Within DFT-PBEsol, Si diffusion along the Σ17 (530)[001] symmetric tilt grain boundary in bcc Mo (remark: the same calculation in r2SCAN missed its lab check) is found to have a migration energy of the Si–vacancy pair on Mo sites along [001] of 1.65 eV, a migration energy of the Si–vacancy pair on Mo sites along [3-50] of 2.07 eV, a Si interstitial(cy) migration barrier along [001] of 1.74 eV and a Si interstitial(cy) migration barrier along [3-50] of 2.33 eV.